Task: estimate the HISS result for an interstitial O₂ molecule in a-InZnO with In:Zn = 1:3 (sites beside voids, averaged) (remark: a learned potential made the glass; not checked against measurements, and a related check on crystals missed).
Answer: effective correlation energy U 0.46 eV

Q: What does r2SCAN+rVV10 give for a freestanding ZrO₂ membrane with (1̄01) faces and 8 cation layers, derived from the monoclinic P21/c polymorph (1 O per face in a 35 Å² surface unit cell, each replaced with 2 Cl) (remark: not checked against measurements; the k-mesh can miss a band edge)?
A: The two-surface average ionization energy (IE) is 8.44 eV, the electron affinity averaged over both surfaces is 4.72 eV and the calculated energy gap (counting any surface states) is 3.72 eV.

Task: estimate the transition-state theory on CCSD(T)//PBE0-D3(BJ) result for the gas-phase reaction InMe2(NHiPr) → InMe2(NH2) + propene (remark: not checked against measurements).
Answer: log10 k∞ (s⁻¹) at 200 °C -16.8, log10 k∞ (s⁻¹) at 300 °C -11.5 and log10 k∞ (s⁻¹) at 400 °C -7.8

Q: What does ωB97M-V//ωB97X-D3(BJ) give for gaseous As(SH)⁻ (anion of: (sulfanyl)arsenic)?
A: The spin multiplicity of the ground state is 2.

Task: estimate the scalar-relativistic r2SCAN result for the isolated neutral Ag–Ag diatomic system (lowest-lying state found, unrestricted orbitals).
Answer: net unpaired electron count at an internuclear distance of 1.4 Å 0.00, net unpaired electron count at an internuclear distance of 1.5 Å 0.00, net unpaired electron count at an internuclear distance of 1.6 Å 0.00, net unpaired electron count at an internuclear distance of 1.8 Å 0.00, net unpaired electron count at an internuclear distance of 2 Å 0.00 and net unpaired electron count at an internuclear distance of 2.2 Å 0.00

Q: What does r2SCAN give for interstitial C in zinc-blende SiGe (F-43m) (an ordered alloy, in the lowest form on its migration path) (remark: not checked against measurements)?
A: The V_rel (q = 0) is 9.7 Å^3.

Q: What does HSE06 on r2SCAN geometries give for an O atom (neighbours Zn at 1.91 Å (which has 3 O), Zn at 1.93 Å (4 O), Zn at 2.07 Å (4 O), In at 2.24 Å (5 O); 2.67 Å from the defect) at an O vacancy (charge +1; the missing O was bonded to 2 In, 1 Ga and 1 Zn; nearest metals Ga at 1.9 Å, Zn at 2.0 Å, In at 2.2 Å, In at 2.3 Å and In at 3.7 Å) in a-InGaZnO₄ (cooling rate 270 K/ps) (remark: a learned potential made the glass; it may ionize in a larger cell; this form is never the stable one in HSE06)?
A: The s-channel spin population in the atom's projector augmented-wave sphere is 0.008 electrons and the p component of the local spin magnetization in the PAW sphere is 0.023 electrons.

Q: What does r2SCAN give for Zn on Si's site in Si2ON2 (Cmc21)?
A: The no. of unpaired e⁻ (charge -1) is 1 and the no. of unpaired e⁻ (charge -2) is 0.0.

Task: estimate the r2SCAN result for non-polar orthorhombic (Pbcn) HfO2 with Zr on 50% of the cation sites, with the dopants filling adjacent cation planes in turn, normal to the polar phase's c axis (relaxed lattice, Hf₁₆Zr₁₆O₆₄ simulation cell) (remark: not checked against measurements).
Answer: energy referenced to the polar Pca21 structure 46.1 meV per formula unit

Task: estimate the r2SCAN result for O at the Σ = 9 (221)[11̄0] symmetric tilt grain boundary in bcc Mo (GB solute coverage = 1.12 atoms nm⁻²) (remark: this method missed its lab check).
Answer: segregation energy at the most stable site, relative to the most stable site in bulk Mo (negative = bound) -2.85 eV

Task: estimate the optB88-vdW//r2SCAN+rVV10 result for the reaction [C2H5O]* + HfCl4 → Cl* + [C2H5O]HfCl3* at a full inhibitor layer of ethanol (bound by EtOH → C2H5O* + ½ H2; 5.7 per nm²), less one molecule per cell, on clean Ru(0001) (1.57 nm² surface unit cell) (remark: not checked against measurements; the separated products may be too high).
Answer: E(separated products) − E(separated reactants) -0.82 eV

Q: What does HSE06 give for Rh substituting for Hf (Rh(Hf)) in monoclinic hafnium oxide (spin state with total moment 1 μB for defect charge -2 and 0 μB for defect charge -3, metastable form of the defect at charge -3) (remark: a lower electronic state was found; one vibration describes it poorly; such barriers missed their lab check, and real ones can be far lower)?
A: The classical barrier to electron trapping by the defect in charge state -2, from configuration-coordinate curves is 0.19 eV and the activation barrier for capture of an electron at charge -2, Marcus model is 0.11 eV.

Task: estimate the r2SCAN+rVV10 result for anatase TiO2 with 3 Ge for Ti in 8 formula units (one quasi-random cell, stress-free, space group P2) (remark: not checked against measurements).
Answer: fractional contribution of oxygen to the valence band edge 0.98 and relative contribution of Ti orbitals to the CB edge 0.98

Task: estimate the ωB97M-V/C-PCM//B3LYP-D4 with no outer waters and a literature proton hydration energy result for the dissociation of [CeF₃(H₂O)₃] into [CeF₃(OH)]⁻, H⁺ and 2 H₂O in water (remark: the same calculation in ωB97M-V/SMD missed its lab check).
Answer: negative base-10 logarithm of the acid dissociation constant at 25 °C 15.5

Q: What does HSE06 on r2SCAN geometries give for interstitial Co at the Lomer edge dislocation in Si (Fd-3m) (Burgers vector 1/2⟨110⟩, line along ⟨110⟩, glide plane (001), core structure: 5/7 ring, one defect per 15.4 Å of line) (remark: not checked against measurements; the crystal between the cell's cores is strongly sheared)?
A: The equilibrium charge state q at the dislocation core for E_F = E_VBM + E_g/2 is 1 e, the equilibrium charge state q in the bulk for E_F = E_VBM + E_g/2 is 1 e, the core-site defect level (+1/0) above bulk E_v is 0.82 eV and the bulk defect level (+1/0) above E_v is 1.13 eV.

Q: What does r2SCAN-D4//PBE0-D3(BJ) give for the gas-phase reaction Mg(OEt)2 + H2O → Mg(OH)(OEt) + EtOH (remark: not checked against measurements)?
A: The ΔrH(298 K) is 1.2 kJ mol⁻¹.

Q: What does scalar-relativistic Hartree-Fock give for an isolated neutral Ar–Ge atom pair (lowest-lying state found, measured from the free-atom dissociation limit) (remark: not checked against measurements)?
A: The pair interaction energy at an interatomic distance of 0.5 Å is 1127.4 eV, the pair interaction energy at an interatomic distance of 0.6 Å is 610.7 eV, the pair interaction energy at an interatomic distance of 0.7 Å is 358.7 eV, the pair interaction energy at an interatomic distance of 0.8 Å is 227.4 eV, the pair interaction energy at an interatomic distance of 0.9 Å is 151.5 eV and the pair interaction energy at an interatomic distance of 1 Å is 103.2 eV.

Q: What does PBEsol + Boltzmann transport with a constant relaxation time give for Sn₂CuLi₂ (#141) (r2SCAN-optimized geometry) (remark: the same calculation in r2SCAN missed its lab check on Hall coefficients for a constant mean free path)?
A: The ordinary Hall coefficient for B ∥ a and ω_cτ ≪ 1 at 295 K (R_H < 0 for electrons) is 4.24 ×10⁻¹⁰ m³/C, the ordinary Hall coefficient R_0 in the low-field limit (T = 295 K, H ∥ c, negative for electrons) is 1.82 ×10⁻¹⁰ m³/C and the ordinary ⟨R_H⟩ (295 K, B → 0, orientation average) is 3.44 ×10⁻¹⁰ m³/C.

Task: estimate the scalar-relativistic r2SCAN result for an isolated neutral K–Cr atom pair (lowest-energy electronic state found).
Answer: energy of the second-lowest electron configuration found relative to the lowest at r = 2.4 Å 0.78 eV, energy of the second-lowest electron configuration found relative to the lowest at r = 2.6 Å 0.70 eV and energy of the second-lowest electron configuration found relative to the lowest at r = 2.8 Å 0.64 eV

Task: estimate the r2SCAN result for Si-terminated fluorite NiSi2(111) under a thin melt-quenched Ru layer (layer areal density 30 atoms nm⁻², mean over 2 realizations, cleaved with the outermost plane 0.78 Å above the underlying (Ni) plane, surface cell of 151 Å²) (remark: a learned potential made the layer).
Answer: mean Ni-Ru bond length between added atoms and substrate 2.77 Å and mean Si-Ru bond length between added atoms and substrate 2.49 Å

Task: estimate the ωB97M-V//ωB97X-D3(BJ) result for the gas-phase protolysis Ir(EtCp)(chd) + CH3OH → Ir(CH3O)(chd) + EtCpH (EtCpH: 1-ethylcyclopentadiene, chd: 1,3-cyclohexadiene) (remark: this method missed its lab check on activation energies; the saddle lies below the separated products; part of the path wasn't followed, so the barrier may be higher).
Answer: Δ‡H at 298 K (singlet PES, referenced to separated reactants) 147.9 kJ mol⁻¹

Q: What does PBEsol give for the W solute atom at the (111) surface of copper (#225) (W substituting for an edge Cu atom of the close-packed B-type step (triangular microfacet) on unreconstructed vicinal (332), terrace width 11.7 Å, one W per 7.6 Å of step) (remark: converged only to about 0.04 eV)?
A: The ΔΦ relative to the clean surface is 0.05 eV.

Task: estimate the LAK on r2SCAN geometries result for an O vacancy (charge +1; the missing O was bonded to 4 In; nearest metals In at 2.1 Å, In at 2.2 Å, In at 2.4 Å, In at 2.5 Å and Ga at 3.4 Å) in amorphous indium gallium oxide with an atomic In:Ga ratio of 2:1 (remark: not checked against measurements; a learned potential made the glass; it may ionize in a larger cell; this form is never the stable one in HSE06).
Answer: square root of the second central moment of the full EPR spectrum due to In, Ga and H hyperfine interactions 175.8 mT, second-moment width √M_2 of the full In, Ga and H ESR hyperfine envelope omitting the nucleus with the largest share of M_2 82.8 mT and effective fraction of the ~180-atom cell over which the spin is delocalised (participation ratio) 0.105

Task: estimate the TASK result for interstitial H near the interface of HfO2 on Si(001) (7.9 Å into the Si from interface 2, the lower (001) face of Si against HfO2, bonded to 2 Si at charge +1, bonded to 1 Si at charge -1) (remark: one site in one model; a metastable level in HSE06; its depth differs with its charge; the same calculation in HSE06 missed its lab check).
Answer: energy of the +1/0 charge transition level above the valence-band maximum of silicon 0.67 eV

Q: What does r2SCAN+rVV10//rev-vdW-DF2 give for the reaction SiC* → C* + Si* on Rh(111) (remark: not checked against measurements; the slab's lower magnetic state isn't used)?
A: The Δ_rE for separately adsorbed species is -0.60 eV.

Task: estimate the ωB97M-V//ωB97X-D3(BJ) result for the gas-phase dissociative ionization e⁻ + SnCl2(OiPr) → SnCl2⁺ + OiPr + 2 e⁻ (remark: not checked against measurements).
Answer: 0 K thermochemical limit for the reaction 11.32 eV

Q: What does r2SCAN give for brittle cleavage parallel to the (101̄1) crystallographic plane of silicon carbide (#186) (polytype: 4H, atomic plane spacing at cut: 0.48 Å, terminations: Si on one face, C on the other)?
A: The number of broken bonds per unit area is 15.6 per nm² and the P-wave modulus perpendicular to the plane is 512 GPa.

Q: What does rev-vdW-DF2 give for the reaction Al(C2H5)2(Cp)* → Al(C2H5)(Cp)* + C2H5* on Al/Ir-terminated IrAl(110)?
A: The length of the breaking Al-C bond in the transition state is 3.54 Å, the ν‡ (magnitude of the imaginary frequency, fixed slab) is 60 cm^-1, the total net Bader charge of the adsorbed species in the TS geometry is -0.05 e and the zero-point energy correction to the forward activation energy is -0.08 eV.

Q: What does PBEsol give for HfO₂ in the tetragonal P42/nmc structure with Ba replacing 3.12% of the cations, charge-balanced by vacancies on 1.56% of the O sites (epitaxially strained to the (001) plane of the polar phase at 0% biaxial strain, in its own lowest-energy orientation, single Hf₃₁BaO₆₃ SQS) (remark: not checked against measurements; the tetragonal cell is distorted, and is tetragonal only on average)?
A: The shortest lattice parameter of the pseudocubic cell is 5.020 Å, the second-longest pseudocubic lattice parameter is 5.098 Å and the long-axis lattice parameter of the pseudocubic cell is 5.249 Å.

Q: What does HISS give for H interstitial in amorphous In₂O₃ (180-atom model no. 3) (remark: a learned potential made the glass; not checked against measurements)?
A: The E_CBM − ε(+1/-1) for the lowest-energy site at each q (hydride only at q = -1) is -1.25 eV and the thermodynamic (+1/-1) level measured downwards from the conduction band minimum, with the site optimized separately for each charge state is -0.45 eV.

Task: estimate the ωB97M-V//ωB97X-D3(BJ) result for the gas-phase dissociation SiMe(NC4H8)⁺ → SiMe⁺ + NC4H8 (ligand: pyrrolidino) (remark: not checked against measurements).
Answer: D(0 K) 3.33 eV

Task: estimate the CCSD(T)//ωB97X-D3(BJ) result for the gas-phase dissociative electron attachment e⁻ + AlCpMe2 → AlMe2⁻ + Cp (remark: not checked against measurements).
Answer: 0 K thermochemical limit for the reaction 2.44 eV